PBEsol gives YAlN2 in P3m1 (-1% biaxial strain in the (0001) plane) an ε_⊥ (normal to the (0001) plane) of 1.070 %.
PBEsol predicts that zinc monoxide (ZnO) (-0.5% biaxial strain in the (0001) plane) has an ε_⊥ (normal to the (0001) plane) of 0.519 %.
PBEsol gives ordered Ga0.5Al0.5N in P3m1 (-2.4% biaxial strain in the (0001) plane) an ε_⊥ (normal to the (0001) plane) of 1.218 %.
PBEsol predicts that RbYS2 in R-3m (-1% biaxial strain in the (0001) plane) has an ε_⊥ (normal to the (0001) plane) of 0.627 %.
PBEsol predicts that ScInGaN3 in P3m1 (+1.5% biaxial strain in the (0001) plane) (remark: doubtful) has an ε_⊥ (normal to the (0001) plane) of -0.755 %.
r2SCAN predicts that LaAuGe in P63mc (-0.75% biaxial strain in the (0001) plane) has an ε_⊥ (normal to the (0001) plane) of 1.107 %.
PBEsol predicts that GeSi3 in P3m1 (-1.6% biaxial strain in the (0001) plane) has an ε_⊥ (normal to the (0001) plane) of 0.591 %.
PBEsol gives ordered In0.5Al0.5P0.5As0.5 in P3m1 (+2.4% biaxial strain in the (0001) plane) an ε_⊥ (normal to the (0001) plane) of -1.179 %.
PBEsol predicts that hcp Mg in P63/mmc (+1.5% biaxial strain in the (0001) plane) has an ε_⊥ (normal to the (0001) plane) of -0.672 %.
PBEsol gives K4ZnAs2 in R-3m (+1% biaxial strain in the (0001) plane) an ε_⊥ (normal to the (0001) plane) of -0.345 %.
PBEsol predicts that ordered In0.5Al0.5N in R3m (+1.5% biaxial strain in the (0001) plane) has an ε_⊥ (normal to the (0001) plane) of -0.763 %.
PBEsol gives YScAlN3 in P3m1 (-1% biaxial strain in the (0001) plane) an ε_⊥ (normal to the (0001) plane) of 0.452 %.
PBEsol gives BeCdSSe in P3m1 (-1.5% biaxial strain in the (0001) plane) an ε_⊥ (normal to the (0001) plane) of 0.797 %.
PBEsol gives GaAl2P2As in P3m1 (+1% biaxial strain in the (0001) plane) an ε_⊥ (normal to the (0001) plane) of -0.511 %.
PBEsol gives NiAs-type palladium monotelluride (+1.5% biaxial strain in the (0001) plane) an ε_⊥ (normal to the (0001) plane) of -1.371 %.
PBEsol gives ScInN2 in R3m (+1.6% biaxial strain in the (0001) plane) an ε_⊥ (normal to the (0001) plane) of -1.263 %.
PBEsol predicts that ordered In0.5Ga0.5N in P3m1 (-1% biaxial strain in the (0001) plane) has an ε_⊥ (normal to the (0001) plane) of 0.604 %.
PBEsol gives α-GeTe in R3m (-1% biaxial strain in the (0001) plane) an ε_⊥ (normal to the (0001) plane) of 0.973 %.
PBEsol predicts that SrMg2N2 in P-3m1 (+0.8% biaxial strain in the (0001) plane) has an ε_⊥ (normal to the (0001) plane) of -0.458 %.
PBEsol predicts that NaYSe2 in R-3m (-1.6% biaxial strain in the (0001) plane) has an ε_⊥ (normal to the (0001) plane) of 1.258 %.
r2SCAN predicts that wurtzite Si0.5Ge0.5 (+1.2% biaxial strain in the (0001) plane) has an ε_⊥ (normal to the (0001) plane) of -0.298 %.
PBEsol predicts that ordered AlP0.5Sb0.5 in P3m1 (-4.5% biaxial strain in the (0001) plane) has an ε_⊥ (normal to the (0001) plane) of 2.473 %.
PBEsol predicts that gallium mononitride (GaN) (-1.5% biaxial strain in the (0001) plane) has an ε_⊥ (normal to the (0001) plane) of 0.720 %.
r2SCAN gives hexagonal diamond elemental silicon (+1% biaxial strain in the (0001) plane) an ε_⊥ (normal to the (0001) plane) of -0.296 %.
PBEsol gives ordered Mg0.5Zn0.5O in P-6m2 (-1% biaxial strain in the (0001) plane) an ε_⊥ (normal to the (0001) plane) of 0.931 %.
PBEsol predicts that delafossite AgInO2 in R-3m (-1% biaxial strain in the (0001) plane) has an ε_⊥ (normal to the (0001) plane) of 0.562 %.
PBEsol predicts that ScAgSe2 in P-3m1 (+0.75% biaxial strain in the (0001) plane) has an ε_⊥ (normal to the (0001) plane) of -0.680 %.
PBEsol gives Zn2SSe in P3m1 (-1.5% biaxial strain in the (0001) plane) an ε_⊥ (normal to the (0001) plane) of 0.951 %.
PBEsol gives Li2ZrN2 in P-3m1 (+0.8% biaxial strain in the (0001) plane) an ε_⊥ (normal to the (0001) plane) of -0.451 %.
PBEsol gives InAlO3 in R3m (+2.4% biaxial strain in the (0001) plane) an ε_⊥ (normal to the (0001) plane) of -2.013 %.
PBEsol predicts that potassium lanthanum sulfide (KLaS2) in R-3m (+4.5% biaxial strain in the (0001) plane) has an ε_⊥ (normal to the (0001) plane) of -3.844 %.
PBEsol gives hcp osmium (-0.8% biaxial strain in the (0001) plane) an ε_⊥ (normal to the (0001) plane) of 0.362 %.